formula; case; theory; remark; segregation energy from a substitutional site in bulk Al (negative if bound) (most stable site) [eV]
Cd at the Σ7 symmetric tilt GB with (321) boundary plane and [-111] rotation axis in fcc Al; one solute atom per 1.19 nm²; r²SCAN; this method missed its lab check; -0.44